Sr₂Ni₃IrSn₄ [P4̄m2, #115] | r2SCAN | nearest neighbours (Ni–Sn) 2.59 Å | nearest neighbours (Ir–Sn) 2.62 Å | nearest neighbours (Sr–Sn) 3.38 Å
CrRh₅P [P4/mmm, #123] | r2SCAN | nearest neighbours (Rh–P) 2.37 Å | nearest neighbours (Cr–Rh) 2.68 Å | nearest neighbours (Rh–Rh) 2.68 Å
ScCo₂Ga₃ [Cmcm, #63] | r2SCAN | nearest neighbours (Co–Ga) 2.35 Å | nearest neighbours (Sc–Co) 2.85 Å
BaAl₂Te₄ [Cccm, #66] | r²SCAN+rVV10 | nearest neighbours (Al–Te) 2.62 Å | nearest neighbours (Ba–Te) 3.59 Å
Ba₂Pd₈As [Amm2, #38] | r2SCAN | nearest neighbours (Pd–As) 2.41 Å | nearest neighbours (Pd–Pd) 2.69 Å | nearest neighbours (Ba–Pd) 3.14 Å
Sr2AgSn [P4/mmm] | r2SCAN | nearest neighbours (Sr–Ag) 3.40 Å | nearest neighbours (Sr–Sn) 3.48 Å
C₁₂H₉Cl₂CuN₃S [Cc, #9] | r²SCAN+rVV10 | nearest neighbours (H–Cl) 2.22 Å | nearest neighbours (Cu–Cl) 2.23 Å
CeCu6O8I [Fm-3m] | r2SCAN | nearest neighbours (Cu–O) 1.94 Å | nearest neighbours (Ce–O) 2.33 Å | nearest neighbours (Cu–I) 3.30 Å
half-Heusler ErAuSn [F4̄3m, #216] | r2SCAN | nearest neighbours (Au–Sn) 2.87 Å | nearest neighbours (Er–Au) 2.87 Å
La₆In₂Ga [P6̄2m, #189] | r2SCAN | nearest neighbours (La–Ga) 3.18 Å | nearest neighbours (La–In) 3.28 Å
Y₂PdZn₅ [Cmcm, #63] | r2SCAN | nearest neighbours (Zn–Zn) 2.47 Å | nearest neighbours (Pd–Zn) 2.52 Å | nearest neighbours (Y–Zn) 2.99 Å | nearest neighbours (Y–Pd) 3.03 Å
LaMoO₄ [Cmcm, #63] | r²SCAN+U | nearest neighbours (Mo–O) 1.78 Å | nearest neighbours (La–O) 2.41 Å
Y₆FePd₂ [P2₁/c, #14] | r2SCAN | nearest neighbours (Y–Fe) 2.63 Å | nearest neighbours (Y–Pd) 2.86 Å
CuC32N8Cl16 [C2/m] | r²SCAN+rVV10 | nearest neighbours (C–N) 1.32 Å | nearest neighbours (C–C) 1.39 Å | nearest neighbours (C–Cl) 1.70 Å | nearest neighbours (Cu–N) 1.95 Å
Ta₅NbRu₄ [C2/m, #12] | r2SCAN | nearest neighbours (Ta–Ru) 2.70 Å | nearest neighbours (Ta–Nb) 2.74 Å
Cs₂RbPdO₂ [Pnnm, #58] | r²SCAN+rVV10 | nearest neighbours (Pd–O) 1.95 Å | nearest neighbours (Cs–O) 2.87 Å | nearest neighbours (Rb–O) 2.97 Å